Computed values

At the r²SCAN level, a Zn atom (bonded to 4 O at 1.96 to 2.14 Å) in amorphous InGaZnO4 of low density (5.24 g/cm³) (defect-free, quenched sample 5) (remark: such values missed their lab check; a learned potential made the glass) shows a ⁶⁷Zn quadrupolar coupling constant C_Q of 18.4 MHz and an electric field gradient asymmetry parameter of 0.84.